First-principles data

HSEsol run on titanium monoboride (100) (Cmcm), 4.9 Å film finished: density of states within about 0.2 eV of the Fermi level = 0.525 states/eV per atom
HSE06 run on CoCu₃Al₄ (P4/mmm) finished: density of states within about 0.2 eV of the Fermi level = 0.139 states/eV per atom, spin polarisation near the Fermi level = 2.59 %, largest spin moment on one atom = 1.107 μB
HSE06 run on InBiO₂ (101̄0) (P6₃/mmc), 5.8 Å film (remark: doubtful) finished: density of states within about 0.2 eV of the Fermi level = 0.171 states/eV per atom
r2SCAN+SOC run on Cs₂NbCl₄I₂ (100) (I4/mmm), 15.4 Å film finished: density of states within about 0.2 eV of the Fermi level = 1.034 states/eV per atom